Simulation summary

When Nd3Ga5SiO14 (P3) is calculated with r2SCAN meta-GGA, the shear modulus is 52 GPa and the Young's modulus is 136 GPa. When ScZrN2 (R-3m) (spin-orbit: if heavy) is calculated with r2SCAN meta-GGA, the phonon-limited resistivity at 300 K along the best direction in r2SCAN, with any correction for spin-orbit coupling is 12.97 μΩ cm, the ratio of the highest to the lowest resistivity by direction in r2SCAN, with any correction for spin-orbit coupling is 1.08, the phonon-limited resistivity at 77 K by Ziman's formula in r2SCAN, with any correction for spin-orbit coupling is 0.72 μΩ cm, the rise of the phonon-limited resistivity with temperature at 300 K in r2SCAN, with any correction for spin-orbit coupling is 0.476 % per K, the Drude lifetime of the electrons at 300 K in r2SCAN, with any correction for spin-orbit coupling is 8.6 fs and the plasma energy in r2SCAN, with any correction for spin-orbit coupling is 6.55 eV. We ran r²SCAN+rVV10 on Ca2Au3In5(150) (Cmc2_1) and found that its surface energy is 1.0 J/m2. We ran Boltzmann equation in r²SCAN on Cu3Se2S (Cmcm) (remark: without scattering by electrons; metallic, and in good metals electrons carry most of the heat; the lattice part leaves out scattering by electrons, so may be too high) and found that its ratio of the best direction's lattice thermal conductivity to the worst's at 300 K by the Boltzmann equation in r2SCAN is 2.87, its lattice thermal conductivity in r2SCAN at 300 K in the worst direction is 1.07 W/(m K) and its mean lattice thermal conductivity at 300 K by the Boltzmann equation in r2SCAN is 2.28 W/(m K). We ran Boltzmann equation in r²SCAN+rVV10 on RbLiTe (P4/nmm) and found that its share of the lattice thermal conductivity that is tunnelling between modes at 300 K by the Boltzmann equation in r2SCAN is 3.00 %, its ratio of the best direction's lattice thermal conductivity to the worst's at 300 K by the Boltzmann equation in r2SCAN is 2.25, its lattice thermal conductivity in its worst direction at 300 K by the Boltzmann equation in r2SCAN is 1.22 W/(m K), its mean width of the phonons, as a share of their frequency, at 300 K by the Boltzmann equation in r2SCAN is 2.60 % and its mean lattice thermal conductivity at 300 K by the Boltzmann equation in r2SCAN is 2.24 W/(m K). When rock-salt barium monotelluride (temperature: 300, mass of: Te, mass: 209.0) is calculated with Boltzmann equation in r²SCAN, with Te's mass set to 209, the share of the lattice thermal conductivity that is tunnelling between modes at 300 K by the Boltzmann equation in r2SCAN, with one element's mass changed is 1.00 %, the share of the heat-carrying phonons' scattering that is by four-phonon collisions at 300 K by the Boltzmann equation in r2SCAN, with one element's mass changed is 18.0 %, the free path beyond which half of the heat is carried at 300 K by the Boltzmann equation in r2SCAN, with one element's mass changed is 33.8 nm, the lattice thermal conductivity along a at 300 K by the Boltzmann equation in r2SCAN, with one element's mass changed is 6.15 W/(m K), the lattice thermal conductivity along b at 300 K by the Boltzmann equation in r2SCAN, with one element's mass changed is 6.15 W/(m K) and the lattice thermal conductivity along c at 300 K by the Boltzmann equation in r2SCAN, with one element's mass changed is 6.15 W/(m K). When TlAsO2 (Pca21) is calculated with r²SCAN+rVV10, the shear modulus is 9 GPa and the Young's modulus is 24 GPa. We ran r²SCAN+rVV10 on Pt6Cu5Sn (Immm) and found that its magnetic moment is 0.0 μB/atom. When UWO5 (P2221) is calculated with r2SCAN meta-GGA, the density is 8.41 g/cm³, the energy above competing phases is 4 meV/atom and the cohesive energy is 6.85 eV/atom. When MgCrO4 (Cmcm) is calculated with r2SCAN meta-GGA, the density is 3.22 g/cm³, the energy above competing phases is -82 meV/atom and the cohesive energy is 5.04 eV/atom. When ordered Sr0.75Ca0.25O (Cmmm) (carriers: electrons) is calculated with a model fitted to full electron-phonon transport (PBEsol, on bands fitted to HSE06's), the best power factor with electrons, as a mean over directions, by a model fitted to full matrix elements is 5.1 μW/(cm K²). We ran r2SCAN meta-GGA on Ag3Al5 (Cm) and found that its resistivity at 300 K of a square wire 8 nm wide in r2SCAN is 18.5 μΩ cm. We ran r2SCAN meta-GGA on YF3 (yttrium(III) fluoride) (Pm-3m) and found that its bulk modulus is 77 GPa. When the (110) surface of AuSb (Fm-3m) is calculated with r²SCAN+rVV10, the surface energy is 0.8 J/m2. When Pb3TiO5 (P2_1) is calculated with HSE06 hybrid DFT, the theoretical least direct gap is 3.81 eV. When Ba2Cu2CoO2S2 (I4/mmm) is calculated with r2SCAN meta-GGA, the bulk modulus is 85 GPa. When Co2RuGa (Fm-3m) is calculated with r2SCAN meta-GGA, the magnetic moment is 1.2 μB/atom. When delafossite CuGaO2 (R-3m) is calculated with r²SCAN+rVV10, the lattice thermal conductivity along a at 300 K by the Boltzmann equation in r2SCAN is 25.84 W/(m K), the lattice thermal conductivity along b at 300 K by the Boltzmann equation in r2SCAN is 25.84 W/(m K), the lattice thermal conductivity along c at 300 K by the Boltzmann equation in r2SCAN is 47.10 W/(m K), the free path beyond which half of the heat is carried at 300 K by the Boltzmann equation in r2SCAN is 130.6 nm, the mean lattice thermal conductivity with one isotope of each element at 300 K by the Boltzmann equation in r2SCAN is 33.58 W/(m K) and the share of the heat-carrying phonons' scattering that is by four-phonon collisions at 300 K by the Boltzmann equation in r2SCAN is 13.3 %. We ran r2SCAN meta-GGA on ordered Hf0.5Zr0.5C (P4/mmm) and found that its plasma energy in r2SCAN is 3.30 eV, its resistivity at 300 K of a square wire 8 nm wide in r2SCAN is 39.7 μΩ cm, its phonon-limited resistivity at 77 K by Ziman's formula in r2SCAN is 1.01 μΩ cm, its Drude lifetime of the electrons at 300 K in r2SCAN is 27.3 fs, its rise of the phonon-limited resistivity with temperature at 300 K in r2SCAN is 0.508 % per K and its ratio of the highest to the lowest resistivity by direction is 1.07. When Cs2Hf3Se6(001) (C2/m) is calculated with r²SCAN+rVV10, the work function is 1.8 eV. When LaSc2S4 (Pnma) is calculated with r²SCAN, for the best-conducting or the mean polarisation (remark: above a zero of ε1 at 1.33 eV that is too damped to count), the energy of the lowest plasmon for the best-conducting or the mean polarisation is 17.42 eV. We ran HSE06 hybrid DFT on ordered Hg0.5Zn0.5O (R-3m) and found that its lattice thermal conductivity in its best direction at 300 K by the Boltzmann equation in HSE06 is 10.73 W/(m K). When AlSnF5 (Immm) is calculated with HSE06 hybrid DFT, the theoretical least direct gap is 5.40 eV. We ran r²SCAN+rVV10 on Cs3ErTe3 (C2/m) and found that its formation energy is -1.4 eV/atom. When chalcopyrite lithium selenoindate is calculated with r2SCAN meta-GGA, the electronic permittivity is 5.37. When AlS (aluminium monosulfide) (P6_3/mmc) is calculated with PBEsol, with HSE06's band energies, the weighted hole mobility, the mobility times the density-of-states mass to the power 3/2 is 170 cm²/(V s) and the hole mobility in the basal plane, where the crystal is tetragonal, trigonal or hexagonal is 4 cm²/(V s). When Sc2Pd3Ga(10-13) (P-3m1) is calculated with r2SCAN meta-GGA, the work function is 4.0 eV. When defect chalcopyrite HgIn2Te4 is calculated with Boltzmann equation in r²SCAN+rVV10, the share of the lattice thermal conductivity that is tunnelling between modes at 300 K by the Boltzmann equation in r2SCAN is 3.00 %, the ratio of the best direction's lattice thermal conductivity to the worst's at 300 K by the Boltzmann equation in r2SCAN is 1.06, the lattice thermal conductivity in its worst direction at 300 K by the Boltzmann equation in r2SCAN is 1.45 W/(m K), the mean width of the phonons, as a share of their frequency, at 300 K by the Boltzmann equation in r2SCAN is 1.60 % and the mean lattice thermal conductivity in r2SCAN with dispersion forces at 300 K is 1.51 W/(m K). We ran r²SCAN+rVV10 on Ag2HgSe2 (P21/c) and found that its shear modulus is 13 GPa and its Young's modulus is 37 GPa. We ran HSE06 hybrid DFT on Mg3TeO6 (magnesium orthotellurate) (R-3) and found that its theoretical least direct gap is 5.47 eV. When ZnSnAsP (I2_12_12_1) is calculated with r²SCAN+rVV10, the density is 5.10 g/cm³, the energy above competing phases is 4 meV/atom and the cohesive energy is 3.18 eV/atom. We ran r2SCAN meta-GGA on wurtz-stannite Li2CdSnS4 and found that its largest coupling of a longitudinal thickness vibration is 2.4 %, its largest longitudinal piezoelectric strain coefficient is 7.8 pC/N, its largest longitudinal piezoelectric stress coefficient is 0.35 C/m², its largest transverse coefficient e31,f of a clamped film is 0.34 C/m², its largest longitudinal piezoelectric voltage coefficient is 106.0 mV m/N and its largest harvesting figure e31,f²/ε is 1.6 GPa.